Simulation summary

1. conversion of HF and GeCl₃(OGeH₃) to GeFCl₃ and GeH₃(OH) in an aqueous medium, 1 M undissociated species in pure water, implicit solvent only: ωB97M-V/SMD//B3LYP-D4 (remark: checked against only a few measurements; the continuum hydrates HF too weakly) Gibbs free energy of reaction at 25 °C -0.8 kJ/mol, electronic reaction energy 4.7 kJ/mol
2. clean (110) facet of W, reaction MoCl5 → MoCl4* + Cl* at a full inhibitor layer of butanethiol (bound by BuSH → C4H9* + S* + ½ H2; 2.7 per nm²), supercell area 1.48 nm², p_gas = 10 Pa: transition-state theory on r2SCAN+rVV10 (remark: not checked against measurements; the inhibitors move aside, over an unknown barrier; the product can fall back, so it assumes a further step that takes 1 s; with estimated vibrations) log10 of the net rate per site in s⁻¹ at 250 °C, ignoring competing reactions 0.8, log10 of the net rate per site in s⁻¹ at 400 °C, ignoring competing reactions 0.8, log10 of the net rate per site in s⁻¹ at 550 °C, ignoring competing reactions 0.9
3. first transition state in the aqueous cleavage of the Zn-O bond of Zn(OH)(H2O)2-OZn(OH)(H2O)2 (a cluster model of an oxide of In, Ga, Zn or Sn, such as IGZO or ITO) by HO2⁻ (keeping its O-O bond), 3 further explicit waters, etchant at 1 mol/L, a path on which the metal first binds the new group; at this point: Zn-O forms and H transfer: ωB97M-V/SMD//B3LYP-D4 Zn(central)–O(leaving) Wiberg index 0.14, IAO atomic charge at the Zn centre 1.53 e, partial charge on the leaving oxygen from intrinsic atomic orbital analysis -1.11 e, Wiberg index of the developing Zn···O bond 0.07
4. isolated neutral Co–In diatomic system, lowest state found, E_int/Vnn, with Vnn the nuclear repulsion energy: scalar-relativistic r2SCAN (remark: not checked against measurements) screening function φ(0.7 Å) 0.0224, screening function φ(0.8 Å) 0.0156, screening function φ(0.9 Å) 0.0111
5. isolated neutral I–Hg diatomic system, lowest electronic state found, classical scattering, repulsive part of the potential, vs. center-of-mass energy: scalar-relativistic Hartree-Fock (remark: not checked against measurements) transport cross section at 100 eV 6.03 Å², transport cross section at 300 eV 3.99 Å², transport cross section at 1000 eV 2.33 Å², transport cross section at 3000 eV 1.30 Å²
6. otherwise clean Si(001)-2x1 strained in plane by +1.5%, reaction SiH2* → SiH* + H* (decomposition of an adsorbed fragment; the group's H moves to a surface Si atom that is bonded to its site) bridging neighbouring atoms of two dimers in one row (Si and Si), surface supercell of 2.44 nm²: r2SCAN+rVV10 (remark: not checked against measurements; a bare dimer is flat rather than buckled in some state; a state with two lone dangling bonds may have a lower, spin-polarized form; on this stretched face a flat dimer may be lower) ΔrE 0.12 eV
7. monoclinic calcium antimonide (CaSb₂) (space group #11), structure optimized with r2SCAN, axes chosen so that c > a > b: r2SCAN with spin–orbit coupling + Boltzmann transport with a constant mean free path (remark: the same calculation in r2SCAN missed its lab check; without dispersion, so weakly bound layers or chains may lie too far apart; a component's sign depends on the scattering that is assumed; so anisotropic that a polycrystal's value can lie far from the mean) ordinary Hall coefficient R0 in the weak-field limit at 295 K, averaged over directions (negative for electron-like carriers) 10.2 ×10⁻¹⁰ m³/C
8. gas-phase reaction AsH2(tBu) + H2O → AsH2(OH) + isobutane: r2SCAN-D4//PBE0-D3(BJ) (remark: not checked against measurements) reaction enthalpy at 298 K 4.5 kJ/mol